{"formula": "MgCd7S8", "sg": "P3m1", "xc": "evGW0@PBEsol", "computed minimum vertical band gap [eV]": 2.117}